formula, system, theory, remark, "surface stress σs parallel to the 6.02 Å side of the cell (+ tensile, − compressive) [N/m]", diagonal component of the surface stress tensor perpendicular to the 6.02 Å lattice vector (tension taken as positive) [N/m], shear surface stress along the 6.02 Å cell edge (absolute value) [N/m]
"cubic ZnO (100) slab model (rock salt, Fm-3m, 8 cation layers, no substrate)", "2×2 cell, with 2 H2O taken up on each face per 36 Å² cell", r²SCAN+rVV10, not checked against measurements, 1.76, 1.77, 0.00